At the TASK level, V_Si + 2 H near the HfSiO4/Si(001) interface (3.1 Å inside the Si from interface 1, where its top (001) surface meets HfSiO4) (remark: one site in one model; shallow levels aren't counted; includes a wider rearrangement of the stack) shows a charge state stable for all Fermi levels in the Si band gap of 0.00 e.
At the TASK level, O vacancy close to the Si(111)/SiO2 interface (a-SiO2 side, 0.6 Å from interface 1, site with 2 Si nearest neighbors) (remark: one site in one model; shallow levels aren't counted) shows a charge state stable for all Fermi levels in the Si band gap of 0.00 e.